La2AgGaS5 (Cmc2_1, No. 36) / r2SCAN / high-frequency dielectric constant ε_∞: 7.34 / ionic dielectric constant: 11.5 / real part of the refractive index: 2.71 / birefringence Δn: 0.070 / R (below E_g): 0.212 / electronic polarizability: 32.4 Å³ per formula unit
NaH3Se2O6 (P2_1/c, No. 14) / r2SCAN (remark: has imaginary modes) / high-frequency dielectric constant ε_∞: 2.79 / real part of the refractive index: 1.67 / birefringence Δn: 0.067 / R (below E_g): 0.063 / electronic polarizability: 12.8 Å³ per formula unit / max. polar LO freq.: 2829 1/cm
ZnGa2TeS3 (P1, No. 1) / r2SCAN / high-frequency dielectric constant ε_∞: 6.35 / ionic dielectric constant: 3.22 / real part of the refractive index: 2.52 / birefringence Δn: 0.055 / R (below E_g): 0.186 / electronic polarizability: 25.1 Å³ per formula unit
Mn2O(PO4) (Pnma) / HSE06 / high-frequency dielectric constant ε_∞: 3.71 / real part of the refractive index: 1.93 / birefringence Δn: 0.226 / R (below E_g): 0.100 / electronic polarizability: 10.7 Å³ per formula unit
Ag2P2O7 (C2/m) / HSE06 / high-frequency dielectric constant ε_∞: 4.56 / real part of the refractive index: 2.14 / birefringence Δn: 0.800 / R (below E_g): 0.131 / electronic polarizability: 18.0 Å³ per formula unit
BaGa2GeS6 (P1, No. 1) / HSE06 / high-frequency dielectric constant ε_∞: 5.10 / real part of the refractive index: 2.26 / birefringence Δn: 0.065 / R (below E_g): 0.149 / electronic polarizability: 32.6 Å³ per formula unit
BaHfSeS2 (P4/mmm, No. 123) / HSE06 / high-frequency dielectric constant ε_∞: 7.80 / real part of the refractive index: 2.79 / birefringence Δn: 0.019 / R (below E_g): 0.224 / electronic polarizability: 21.4 Å³ per formula unit
SnC2O4 (C2/c, No. 15) / r²SCAN and r²SCAN+rVV10 / high-frequency dielectric constant ε_∞: 3.38 / ionic dielectric constant: 6.33 / real part of the refractive index: 1.84 / birefringence Δn: 0.159 / R (below E_g): 0.087 / electronic polarizability: 9.85 Å³ per formula unit
cubic BaSnO3 (Pm-3m) / HSE06 / high-frequency dielectric constant ε_∞: 4.12 / real part of the refractive index: 2.03 / birefringence Δn: 0.000 / R (below E_g): 0.115 / electronic polarizability: 8.58 Å³ per formula unit; vs expt.: electronic permittivity 3.3 (single crystal, 298 K, flux-grown), refractive index 1.94 (cubic perovskite, single crystal, at 1000 nm)
MgGeF4 (C2, No. 5) / r²SCAN and r²SCAN+rVV10 / high-frequency dielectric constant ε_∞: 2.41 / ionic dielectric constant: 3.54 / real part of the refractive index: 1.55 / birefringence Δn: 0.048 / R (below E_g): 0.047 / electronic polarizability: 6.25 Å³ per formula unit
NiU3O10 (P-1, No. 2) / r²SCAN+U and HSE06 / high-frequency dielectric constant ε_∞: 4.40 / ionic dielectric constant: 9.03 / real part of the refractive index: 2.10 / birefringence Δn: 0.149 / R (below E_g): 0.125 / electronic polarizability: 25.6 Å³ per formula unit
Ba3BiP (Pnma) / r²SCAN and r²SCAN+rVV10 / high-frequency dielectric constant ε_∞: 7.93 / ionic dielectric constant: 10.5 / real part of the refractive index: 2.82 / birefringence Δn: 0.109 / R (below E_g): 0.226 / electronic polarizability: 36.0 Å³ per formula unit
K2Na3P3O10 (C2/c, No. 15) / HSE06 / high-frequency dielectric constant ε_∞: 2.21 / real part of the refractive index: 1.49 / birefringence Δn: 0.021 / R (below E_g): 0.038 / electronic polarizability: 17.4 Å³ per formula unit
Pb3Zr2TiO9 (P3m1) / r2SCAN / high-frequency dielectric constant ε_∞: 5.87 / ionic dielectric constant: 95.3 / real part of the refractive index: 2.42 / birefringence Δn: 0.084 / R (below E_g): 0.173 / electronic polarizability: 30.9 Å³ per formula unit
Cd2P2O7 (P-1, No. 2) / r2SCAN / high-frequency dielectric constant ε_∞: 3.07 / ionic dielectric constant: 5.83 / real part of the refractive index: 1.75 / birefringence Δn: 0.027 / R (below E_g): 0.075 / electronic polarizability: 13.1 Å³ per formula unit
GaVO3 (Cmcm, No. 63) / HSE06 / high-frequency dielectric constant ε_∞: 4.48 / real part of the refractive index: 2.12 / birefringence Δn: 0.073 / R (below E_g): 0.128 / electronic polarizability: 6.47 Å³ per formula unit
alpha-Na2S2 / HSE06 / high-frequency dielectric constant ε_∞: 3.41 / real part of the refractive index: 1.85 / birefringence Δn: 0.404 / R (below E_g): 0.089 / electronic polarizability: 9.49 Å³ per formula unit
LaCuMgTe3 (P2_1/m, No. 11) / HSE06 / high-frequency dielectric constant ε_∞: 8.83 / real part of the refractive index: 2.97 / birefringence Δn: 0.243 / R (below E_g): 0.246 / electronic polarizability: 28.9 Å³ per formula unit
TaO(PO4) (Cc, No. 9) / r2SCAN / high-frequency dielectric constant ε_∞: 3.68 / ionic dielectric constant: 50.8 / real part of the refractive index: 1.92 / birefringence Δn: 0.282 / R (below E_g): 0.099 / electronic polarizability: 10.0 Å³ per formula unit
Sr2La2MgTi3O12 (P1, No. 1) / r2SCAN / high-frequency dielectric constant ε_∞: 5.11 / ionic dielectric constant: 106 / real part of the refractive index: 2.26 / birefringence Δn: 0.032 / R (below E_g): 0.149 / electronic polarizability: 33.3 Å³ per formula unit
AlPS4 (P222) / HSE06 / high-frequency dielectric constant ε_∞: 3.70 / real part of the refractive index: 1.92 / birefringence Δn: 0.099 / R (below E_g): 0.100 / electronic polarizability: 17.1 Å³ per formula unit
C14H10O6U (C2/m) / HSE06 / high-frequency dielectric constant ε_∞: 2.92 / real part of the refractive index: 1.71 / birefringence Δn: 0.297 / R (below E_g): 0.069 / electronic polarizability: 30.5 Å³ per formula unit
monoclinic KCrF3 / r²SCAN+U and HSE06 / high-frequency dielectric constant ε_∞: 2.27 / ionic dielectric constant: 4.69 / real part of the refractive index: 1.51 / birefringence Δn: 0.044 / R (below E_g): 0.041 / electronic polarizability: 5.16 Å³ per formula unit
CaY2ZrO6 (R3, No. 146) / r2SCAN / high-frequency dielectric constant ε_∞: 3.87 / ionic dielectric constant: 11.1 / real part of the refractive index: 1.97 / birefringence Δn: 0.055 / R (below E_g): 0.106 / electronic polarizability: 16.4 Å³ per formula unit